{"formula": "monoclinic zirconia", "case": "Rh-on-Zr substitution (Rh_Zr), charge +2, spin 3/2, about C1 symmetry, nucleus: Rh with 6 O at 1.83 to 2.13 Å, part of the defect and with the most spin", "xc": "PBEsol on HSE06 geometries", "remark": "transition-metal guests' couplings missed their lab check; a lower, rearranged state exists; the orbital term is left out, and may be large", "isotropic ¹⁰³Rh hyperfine coupling a [MHz]": 17.3, "anisotropic ¹⁰³Rh hyperfine constant b (A∥ = a + 2b) [MHz]": -3.81}
{"formula": "a-InGaO (In:Ga = 1:5)", "case": "H atom (of a hydroxyl; nearest O at 1.043 and 1.44 Å; its O has Ga at 1.88 Å (which has 4 O), Ga at 1.89 Å (5 O)) at interstitial H (charge +1; as a hydroxyl; nearest metals Ga at 2.3 Å, Ga at 2.6 Å, Ga at 2.8 Å, Ga at 2.8 Å and Ga at 2.8 Å)", "xc": "HSE06 on r²SCAN geometries", "remark": "such values missed their lab check, which had only other elements; a learned potential made the glass", "²H NMR quadrupolar coupling parameter C_Q [MHz]": 0.117, "EFG tensor asymmetry": 0.09}
{"formula": "monoclinic hafnium oxide", "case": "C-on-O substitution adjacent to a Ta-on-Hf substitution (C_O–Ta_Hf), charge -2, spin 1/2, on the O site with 4 Hf at a mean 2.20 Å, about C1 symmetry, nucleus: O with 3 Hf at 2.13 to 2.24 Å and 1 Ta at 2.20 Å, 2.2 Å from the atom with the most spin", "xc": "r²SCAN on HSE06 geometries", "remark": "in a test radical the isotropic part was over 25% off the all-electron value", "¹⁷O isotropic hyperfine coupling constant [MHz]": -3.94, "¹⁷O anisotropic HFCC A_aniso (A∥ = A_iso + 2A_aniso) [MHz]": -4.53}
{"formula": "zinc-blende ZnS", "sg": "F-43m", "case": "Ti on Zn's site next to a vacancy of Zn, in the lowest form on its migration path", "xc": "GGA-PBEsol", "remark": "a rival form or path lies close; not checked against measurements", "relaxation volume of the defect with charge 0 [Å^3]": -3.8}